Calculated properties

InAlCl6 (C2, No. 5) (+0.5% biaxial strain in the (001) plane) was studied in PET-MAD-S 1.6+D3(BJ) (machine-learned potential), where its energy relative to the unstrained cell equals 0.299 meV/atom and its mean in-plane stress, positive in tension equals 0.392 GPa.
Pd2Pt2Al (C2/m, No. 12) was studied in PBEsol, where its density equals 14.38 g/cm³, its mean distance to the nearest neighbour equals 2.698 Å, its lattice constant a equals 8.581 Å, its lattice constant b equals 3.929 Å, its lattice constant c equals 6.037 Å and its β of the conventional cell equals 134.4 °.
RbYS2 (P6_3/mmc, No. 194) (+1.5% biaxial strain in the (10-10) plane) was studied in HSE06+BSE, where its binding energy of the lowest direct exciton equals 0.574 eV, its energy of the lowest bright exciton equals 3.414 eV and its refractive index at 589 nm with excitons equals 2.376.
FeHfF6 (R-3m, No. 166) was studied in r²SCAN+rVV10 (remark: doubtful: the run may have ended in a false, metastable or unconverged electronic or spin state), where its density of states within about 0.2 eV of the Fermi level equals 0.657 states/eV per atom and its spin polarisation near the Fermi level equals -100 %.
CdTiSO6 (P312, No. 149) was studied in B3LYP, where its elastic constant C33 equals 159.7 GPa, its elastic constant C44 equals 30.87 GPa, its Poisson's ratio (Hill average) equals 0.328, its longitudinal speed of sound in a polycrystal equals 6.618 km/s, its transverse speed of sound in a polycrystal equals 3.352 km/s and its elastic Debye temperature equals 501.5 K.
Within M11, SnSi7 (Pmm2, No. 25) is found to have a computed smallest direct gap of 5.143 eV.
NaKHgTe (F-43m, No. 216) was studied in PBEsol, where its elastic constant C44 equals 8.43 GPa, its Poisson's ratio (Hill average) equals 0.295, its longitudinal speed of sound in a polycrystal equals 2.487 km/s, its transverse speed of sound in a polycrystal equals 1.341 km/s and its elastic Debye temperature equals 142.8 K.
Within r²SCAN, Y3CuAl3Sn2 (P-62m, No. 189) is found to have a density of 5.481 g/cm³, a mean distance to the nearest neighbour of 2.778 Å, a lattice constant a of 7.296 Å, a lattice constant c of 4.262 Å and a mean distance from the Cu site to its 9 nearest neighbours of 2.720 Å.